compound & symmetry & functional & result \\
\hline
YRh6Si4 & #187 & r²SCAN & resistivity times mean free path along worst axis 21.3 ×10⁻¹⁶ Ω m² \\
Ca13Pt2 & P-1 & r²SCAN & resistivity times mean free path along worst axis 33.3 ×10⁻¹⁶ Ω m² \\
PdCu4Al5 & #123 & r²SCAN & resistivity times mean free path along worst axis 20.4 ×10⁻¹⁶ Ω m² \\
TiNbPt2 & Cmmm & r²SCAN & resistivity times mean free path along worst axis 13.8 ×10⁻¹⁶ Ω m² \\
Ac2MgGa7 & #115 & r²SCAN & resistivity times mean free path along worst axis 43.3 ×10⁻¹⁶ Ω m² \\
Y8As3TeSe4 & #166 & r2SCAN+rVV10 & resistivity times mean free path along worst axis 24.7 ×10⁻¹⁶ Ω m² \\
Cr3RhIr4 & #139 & r²SCAN & resistivity times mean free path along worst axis 26.3 ×10⁻¹⁶ Ω m² \\
Au2CuAl & #12 & r²SCAN & resistivity times mean free path along worst axis 11.7 ×10⁻¹⁶ Ω m² \\
HfZr2Rh5 & Pbam & r²SCAN & resistivity times mean free path along worst axis 29.5 ×10⁻¹⁶ Ω m² \\
Y2NiIr3Ga4 & #115 & r²SCAN & resistivity times mean free path along worst axis 27.1 ×10⁻¹⁶ Ω m² \\
Sc3Ni2 & R-3 & r²SCAN & resistivity times mean free path along worst axis 26.3 ×10⁻¹⁶ Ω m² \\
Sc2InS & #160 & r²SCAN & resistivity times mean free path along worst axis 36.5 ×10⁻¹⁶ Ω m² \\
Mg3Rh4Sn4 & Immm & r²SCAN & resistivity times mean free path along worst axis 19.2 ×10⁻¹⁶ Ω m² \\
Ni4As & #87 & r²SCAN & resistivity times mean free path along worst axis 7.98 ×10⁻¹⁶ Ω m² \\
DyRu2SiC & #63 & r²SCAN & resistivity times mean free path along worst axis 24.0 ×10⁻¹⁶ Ω m² \\
Mn2IrGe & #123 & r²SCAN & resistivity times mean free path along worst axis 24.1 ×10⁻¹⁶ Ω m² \\
La2Ag3In4Ga & #115 & r²SCAN & resistivity times mean free path along worst axis 29.8 ×10⁻¹⁶ Ω m² \\
SrNi4Sb2 & #166 & r²SCAN & resistivity times mean free path along worst axis 138 ×10⁻¹⁶ Ω m² \\
CuAg8 & Immm & r²SCAN & resistivity times mean free path along worst axis 9.31 ×10⁻¹⁶ Ω m² \\
Zr6IrZn & #148 & r²SCAN & resistivity times mean free path along worst axis 14.9 ×10⁻¹⁶ Ω m² \\
MgCrAu6 & #123 & r²SCAN & resistivity times mean free path along worst axis 11.7 ×10⁻¹⁶ Ω m²; spin polarisation of current -10 % \\
YPdGe2 & #166 & r²SCAN & resistivity times mean free path along worst axis 19.8 ×10⁻¹⁶ Ω m² \\
Mn3Al & #139 & r²SCAN & resistivity times mean free path along worst axis 16.5 ×10⁻¹⁶ Ω m²; spin polarisation of current -72 % \\
Ba2InN & #63 & r2SCAN+rVV10 & resistivity times mean free path along worst axis 89.0 ×10⁻¹⁶ Ω m² \\
Y6Ni2Pt & #71 & r²SCAN & resistivity times mean free path along worst axis 62.1 ×10⁻¹⁶ Ω m² \\
Ba2In2Bi5 & #123 & r2SCAN+rVV10 & resistivity times mean free path along worst axis 24.8 ×10⁻¹⁶ Ω m² \\
LaZn2Al & #63 & r²SCAN & resistivity times mean free path along worst axis 34.9 ×10⁻¹⁶ Ω m² \\
Ta3Cr8Ga & P3m1 & r²SCAN & resistivity times mean free path along worst axis 23.9 ×10⁻¹⁶ Ω m² \\
Nb2IrGa3 & P63/mmc & r²SCAN & resistivity times mean free path along worst axis 28.4 ×10⁻¹⁶ Ω m² \\
Ca2MgAu3Ga4 & #115 & r²SCAN & resistivity times mean free path along worst axis 15.0 ×10⁻¹⁶ Ω m² \\
TiVMo3 & #63 & r²SCAN & resistivity times mean free path along worst axis 11.6 ×10⁻¹⁶ Ω m² \\
Ti4NbIr5 & #123 & r²SCAN & resistivity times mean free path along worst axis 17.6 ×10⁻¹⁶ Ω m² \\